{"formula": "rhombohedral CdInAsS", "sg": "#160", "xc": "DD-r2SCANH with spin-orbit coupling", "difference between the lowest direct and fundamental band gaps (E_dir − E_g) in DD-r2SCANH [eV]": 0.00}
{"formula": "orthorhombic Ca₂LaRh", "sg": "#62", "case": "(021) facet", "xc": "r2SCAN meta-GGA", "γ_surf [J m⁻²]": 0.65}
{"formula": "hexagonal SrNi₃Ge₂", "sg": "#194", "xc": "r2SCAN meta-GGA", "theoretical density [g/cm3]": 6.83, "formation energy ΔE_cp relative to the most competing phases [meV atom⁻¹]": 4, "cohesive energy of the solid [eV per atom]": 4.37, "total DOS at the Fermi energy [per eV per atom]": 0.43}
{"formula": "tetragonal MnNi₆Zn", "sg": "#123", "xc": "r2SCAN meta-GGA", "theoretical density [g/cm3]": 8.87, "formation energy ΔE_cp relative to the most competing phases [meV atom⁻¹]": 14, "cohesive energy of the solid [eV per atom]": 4.21, "total DOS at the Fermi energy [per eV per atom]": 0.58}